Task: estimate the TASK on r²SCAN geometries result for AlAs (F-43m) with Sn on 6.25% of the Al sites (1.4×10²¹ cm⁻³) (periodic array of neutral dopants, at the undoped r2SCAN lattice, no spin-orbit coupling) (remark: not checked against measurements; its carriers are neither clearly free nor bound).
Answer: mean energy of the minority-spin Sn s level in the conduction band (above the valence band edge) 2.73 eV, bottom of the minority-spin Sn s level in the conduction band (above the valence band edge) 2.54 eV, top of the minority-spin Sn s level in the conduction band (above the valence band edge) 2.97 eV, filling of the minority-spin Sn s level in the conduction band 2 % and share on Sn of the minority-spin Sn s level in the conduction band 31 %